Simulation summary

- initially unpassivated, dimerized silicon (100) in the buckled p(2×2) structure, after adsorbing 6.8 hydrogen atoms per nm², periodic surface cell, 1.18 nm² in area: r2SCAN+rVV10 (remark: from a provisional projection) mean ICOHP of the intact back bonds to Si before the modification (surface Si bonded to 1 H of the added atoms) -5.59 eV, mean ICOHP of the intact back bonds to Si after the modification (surface Si bonded to 1 H of the added atoms) -5.35 eV
- rearranged F-bearing amorphous SiO2 surface at an adsorbed HF coverage of 2.8 nm⁻², periodic surface cell, 1.45 nm² in area: r2SCAN+rVV10 (remark: a rebuilt layer, which a real surface needn't reach; from a provisional projection; one patch of a glass that a learned potential made) mean ICOHP of the intact back bonds to Si before the modification (surface O bonded to 1 H of the added atoms) -9.02 eV, mean ICOHP of the intact back bonds to Si after the modification (surface O bonded to 1 H of the added atoms) -9.60 eV